Calculated properties

compound, symmetry, case, functional, remark, result
β-Ga2O3, C2/m, "Si on Ga's site next to interstitial O, charge 0, spin 1/2, on the Ga site with 4 O at a mean 1.84 Å, about C1 symmetry, nucleus: O with 3 Ga at 1.81 to 1.94 Å, 4.43 Å from the atom with the most spin", HSE06, this charge is never the stable one, isotropic ¹⁷O hyperfine coupling a -11.3 MHz; axial ¹⁷O hyperfine coupling b (A∥ = a + 2b) -3.03 MHz; quadrupole coupling eQVzz/h of ¹⁷O 6.47 MHz; field-gradient asymmetry η 0.13; net spin on the atom (in its Voronoi cell) 0.017 electrons; net s spin on the atom (in its PAW sphere) 0.001 electrons
a 6-atom Sb cluster on monolayer h-BN, -, unreacted with the surface, rev-vdW-DF2, the same calculation in r2SCAN+rVV10 missed its lab check, energy of the heaped or upright form less the flat-lying form -1.94 eV
CCHCHCHCO/Co(0001), -, -, rev-vdW-DF2, this method missed its lab check, "formation energy (against CH4(g), H2O(g) and H2(g)) 5.59 eV"
amorphous Si4O5N2, -, "one Xe atom, at one cell's lowest site, centred 3.17 Å from the nearest atom of the undisturbed glass, closest contact Xe to O 3.25 Å", r²SCAN on r²SCAN+rVV10 geometries, not checked against measurements; a learned potential made the glass, "solution energy (from the free gas, negative if bound) 0.20 eV"
W_5 on clean α-Al₂O₃(0001), -, lowest-energy structure lying parallel to the surface, r²SCAN+rVV10, the flat form isn't level, shortest W-W distance within the cluster 2.27 Å; shortest distance to a surface O atom 2.03 Å; net Bader charge on the cluster 0.40 e; net Hirshfeld spin moment on the cluster 1.3 μB; adhesion energy against the free cluster frozen in this shape (positive if bound) 9.36 eV
monoclinic (P21/c) HfO₂ with Nb on 12.5% of cation sites and N on 6.25% of anion sites, -, "stress-free, Hf₂₈Nb₄O₆₀N₄ SQS supercell, one configuration", r²SCAN+rVV10, not checked against measurements, Hill bulk modulus 209 GPa; Hill shear modulus 105 GPa
fcc Ir(111) / 1 atomic plane of bcc Mo(110) / fcc Ir(111) junction, -, "bottom layer first, near-coincidence cell with 15, 14 and 15 surface unit cells, strain no more than 1.4%, twist angles between neighbouring crystals' close-packed directions θ1 = 11°, θ2 = 11°, leads mutually twinned", LAK + Landauer transport, the same calculation in r2SCAN missed its lab check on sharp joins of pure metals; an idealized interface; a layer is distorted or partly rebuilt, specific resistance 0.941 fΩ m²; mean electron reflection probability 63.5 %; Landauer conductance per area 0.6750 ×10¹⁵ S/m²
amorphous In-Ga oxide (In:Ga = 1:2), -, "O atom (bonded to 1 In and 2 Ga; 3.08 Å from the defect) at an O vacancy (charge 0; the missing O was bonded to 1 In and 3 Ga; nearest metals In at 1.8 Å, Ga at 1.9 Å, Ga at 2.3 Å, Ga at 2.3 Å and Ga at 3.2 Å)", r2SCAN, such values missed their lab check; a learned potential made the glass, quadrupole coupling C_Q of ¹⁷O 5.62 MHz; field-gradient asymmetry η 0.25
rock-salt-structured MgO with Mg-site Be substitution (2 in 16 f.u.), -, "one quasi-random cell, (111) film clamped to the lattice of TiN, space group P1, pseudocubic axes a ≤ b ≤ c", r²SCAN+rVV10, this method missed its lab check; r2SCAN+rVV10 missed a lab check of how strain shifts anatase's soft mode, soft-mode frequency along a 418 cm-1; soft-mode frequency along b 395 cm-1; soft-mode frequency along c 390 cm-1; soft-mode share of the ionic permittivity along a 0.12; soft-mode share of the ionic permittivity along b 0.12; soft-mode share of the ionic permittivity along c 0.21
"initially bare monoclinic HfO2(-111), after replacing 3.1 O per nm² by 2 F each", -, "reaction O(surface) + F2(g) → 2 F(surface) + 1/2 O2(g), 1.31 nm² cell", rev-vdW-DF2//r²SCAN+rVV10, not checked against measurements, mean reaction energy (from zero up to this coverage) -5.08 eV
pristine Cu(111), -, "reaction C6H13S* → C6H13* + S* at a full inhibitor layer of hexanethiol (bound by HexSH → C6H13S* + ½ H2; 6.1 per nm²), slab cell with a surface area of 1.48 nm²", optB88-vdW//r²SCAN+rVV10, r2SCAN+rVV10 missed its lab check on layers' densities and losses; the products may lie far above their lowest places, reaction energy (to the adsorbed products) 1.26 eV
the Σ57 (227)[1-10] symmetric tilt grain boundary in fcc Al, -, -, r2SCAN, -, "radius of the largest interstitial hole, to the nearest nucleus 2.20 Å"
clean monoclinic ZrO₂(-111) substrate after Si₂H₆ adsorption, -, "coverage 0.75 per nm², reacted: split into SiH3 (on O) and SiH3 (on Zr), 1 Si-Si bond opened", rev-vdW-DF2//r²SCAN+rVV10, not checked against measurements; other products may be lower, reactive adsorption energy from the gas (negative if exothermic) -1.13 eV
substitutional defect N_Si in an unsupported WSi₂N₄ sheet one monolayer thick, -, -, rev-vdW-DF2, such values missed their lab check, transition level above valence band (0/-1) 0.63 eV; transition level below conduction band (0/-1) 1.44 eV; transition level relative to the vacuum level (0/-1) -4.71 eV
clean NiSi(010) surface (indexed in Pnma with b as the shortest axis), -, "N atom (bonded to 3 F, and to Ni of the surface) of intact adsorbed NF3, 0.89 nm⁻² coverage", r²SCAN ΔSCF on r²SCAN+rVV10 geometries, "its lab check passed, but had no case like this; the thin slab distorts; the surface is metastable, as it has a lower form; at best metastable, as a reacted form is lower", "core-level N 1s binding energy (from the Fermi level, calibrated to one measured line) 405.38 eV"
gaseous IF3, -, name: iodine trifluoride, ωB97M-V without VV10//ωB97X-D3(BJ), -, dipole moment 2.14 D
titanium disilicide, Fddd, "phosphorus trapped by the titanium vacancy, P coordinated by 7 Si and 4 Ti, one Si atom displaced from its own site onto the Ti sublattice", r²SCAN+rVV10 on rescaled r²SCAN geometries, "not checked against measurements; a lower, broken-up form of the interstitial isn't counted", "binding energy of interstitial P to the vacancy (positive if they attract, without zero-point energy) 2.23 eV; binding energy of interstitial P to the vacancy (positive if they attract, with zero-point energy from r2SCAN) 2.24 eV"
4H-silicon carbide, -, "diffusion of silicon-site boron via silicon vacancies, path: the lowest for long-range travel within one plane, charge 0", DD-r²SCAN, a rival form or path lies close; the supercell may bias an open shell's anisotropy; not checked against measurements, lowest principal value of the saddle's elastic dipole less the ground state's orientation average (positive if it expands the crystal) 3.7 eV; middle principal value of the saddle's elastic dipole less the ground state's orientation average (positive if it expands the crystal) 27.8 eV; highest principal value of the saddle's elastic dipole less the ground state's orientation average (positive if it expands the crystal) 31.8 eV
zinc-blende AlAs, F-43m, "S on As's site, charge +1, no free-carrier scattering, 1e20 defects/cm³", PBEsol (partly with r²SCAN force constants) + T-matrix and Boltzmann transport, the same calculation in r2SCAN missed its lab check on dopants that give free carriers; the defect's scattering is probably a little low, lattice thermal conductivity at 200 K 74.1 W/(m K); lattice thermal conductivity at 400 K 36.5 W/(m K); lattice thermal conductivity at 600 K 23.5 W/(m K)
gas-phase reaction BaH2 → BaH + H, -, -, a collision-limit estimate on r²SCAN-D4//PBE0-D3(BJ), not checked against measurements, log10 of an upper bound on the high-pressure rate constant in s⁻¹ (200 °C) -11.0; log10 of an upper bound on the high-pressure rate constant in s⁻¹ (300 °C) -6.4; log10 of an upper bound on the high-pressure rate constant in s⁻¹ (400 °C) -3.1
amorphous SiO₂ film surface with an areal OH density of 4.1/nm², -, "reaction O-H* + Hf(NMe2)4 → O-Hf(NMe2)3* + HNMe2 (Hf(NMe2)4 = tetrakis(dimethylamido)hafnium) at a full inhibitor layer of CF3COOH (bound by CF3COOH + OH* → C2O2F3* + H2O; 3.4 per nm²), slab cell with a surface area of 1.45 nm²", optB88-vdW//r²SCAN+rVV10, "not checked against measurements; from a constrained structure, not a true saddle; one patch of a glass that a learned potential made; the slab has a lower form", transition-state energy (relative to the separated reactants) -0.22 eV; activation barrier (from the adsorbed state) 0.60 eV
ligand-transfer intermediate in the gas-phase reaction WF₆ + AlH(CH₃)₂ → WHF₅ + Al(CH₃)₂F, -, "on the singlet surface, new bonds made with the old ones still present", ωB97M-V//ωB97X-D3(BJ), not checked against measurements, enthalpy at 298 K relative to the separated reactants -88.6 kJ/mol
aqueous cleavage of the Si-Si bond of SiH2(OH)-SiH2CH3 (a cluster model of carbon-doped silicon) by HF, -, "1 M etchant, 3 more waters treated explicitly, associative channel", PBE0-D3(BJ)/SMD//B3LYP-D4, this method missed its lab check, "Gibbs energy barrier at 25 °C (largest rise from the reactants or any minimum reached first) 102.9 kJ/mol; log10 of the Eyring rate per bond in s⁻¹ (25 °C, 1 mol/L of etchant) -5.2"
β-silicon nitride, -, "Ta_Si, M_tot = 1 μ_B at q = 0, M_tot = 0 μ_B at q = -1", HISS, the spin is unsure; a lower electronic state was found; such values missed their lab check, vertical emission energy if radiative (electron capture at charge 0) 0.64 eV; vertical photoionization energy (electron release from charge -1) 2.91 eV; vertical emission energy if radiative (hole capture at charge -1) 3.72 eV; vertical photoionization energy (hole release from charge 0) 5.98 eV
wurtzite AlN, P63mc, "Si on Al's site next to a vacancy of N, in its lowest form at each charge", DD-r²SCAN, not checked against measurements, "lowest principal value of the elastic dipole (positive if it expands the crystal) (charge -1, Fermi level at the valence band top) -7.7 eV; middle principal value of the elastic dipole (positive if it expands the crystal) (charge -1, Fermi level at the valence band top) 0.4 eV; highest principal value of the elastic dipole (positive if it expands the crystal) (charge -1, Fermi level at the valence band top) 3.1 eV"
zinc blende indium phosphide, F-43m, Li_In, r²SCAN+rVV10 with HSE06 band edges, a further charge may be stable, highest stable charge 0.00 e; lowest stable charge -2 e
D022 NbPd3, I4/mmm, "(100) top surface, current in that plane and perpendicular to [010], single crystal with fully diffuse surfaces", r²SCAN + a Boltzmann size-effect model, not checked against measurements; its bulk resistivity comes from a calculation that missed its lab check, thin-film resistivity at 295 K (5 nm thick) 43.3 μΩ cm; thin-film resistivity at 295 K (10 nm thick) 31.9 μΩ cm; thin-film resistivity at 295 K (20 nm thick) 25.6 μΩ cm
amorphous InGaZnO4 of low density (4.75 g/cm³), -, "O atom (bonded to 2 In and 1 Ga; to 2 In, 1 Ga and 1 Zn without the defect; 3.17 Å from the defect) at an O vacancy holding one H (charge +1; as H on metal; the missing O was bonded to 2 Ga and 1 Zn; nearest metals Zn at 2.0 Å, Ga at 2.5 Å, Ga at 3.3 Å, In at 3.6 Å and In at 3.7 Å)", r2SCAN, such values missed their lab check; a learned potential made the glass; includes a lasting rearrangement of the glass, quadrupole coupling C_Q of ¹⁷O 4.30 MHz; field-gradient asymmetry η 0.29
polar orthorhombic (Pca21) Hf0.5Zr0.5O2 with Al on 6.25% of the cation sites and compensating vacancies on 1.56% of the O sites, -, "clamped to the polar phase's (001) plane at +2% biaxial strain, in its own lowest orientation, one quasi-random Hf15Zr15Al2O63 cell", LDA, not checked against measurements, shortest edge of the pseudocubic cell 4.914 Å; middle edge of the pseudocubic cell 5.077 Å; longest edge of the pseudocubic cell 5.282 Å
aqueous [Cu(NCS)(H₂O)₅]⁺ ion, -, "octahedral, doublet, ligand bound by 1 N; ligand, in any protonation state: thiocyanate", B3LYP-D4/C-PCM with no outer waters, -, highest harmonic wavenumber 3842 cm-1
Cu2Al3, P-3m1, "Cu on Al's site, the 2d Al site", RPBE + defect scattering theory, not checked against measurements, residual resistivity in the dilute limit (averaged over directions) 3.80 μΩ cm per at.%
β-ZrF₄(100) slab, -, "reaction Zr(CH3)3* + F* + Al(CH3)3(g) → Zr(CH3)4* + AlF(CH3)2(g) at a top Zr atom (originally bonded to 6 F), A = 1.54 nm² per surface cell", ωB97M-V//r²SCAN+rVV10, not checked against measurements, reaction energy of the ligand's uptake 1.02 eV